First-principles data

| Compound | Symmetry | Functional | Result |
|---|---|---|---|
| Ga2TaSbO8 | Cmmm | r2SCAN | K0 218 GPa |
| AgPdPtF6 | P42nm | r2SCAN | magnetization M 0.11 μB/atom |
| Sr3Pd2Si4 | C2/m | r2SCAN | stiffness matrix element C46 -4.1 GPa |
| C8H6F3NO | P-1 | r2SCAN+rVV10 | N 2p PDOS per atom integrated over occupied states 4.1; barycentre of the filled part of the N 2p band referenced to the valence band edge Ev -4.75 eV; F 2p PDOS per atom integrated over occupied states 5.2; barycentre of the filled part of the F 2p band referenced to the valence band edge Ev -5.40 eV |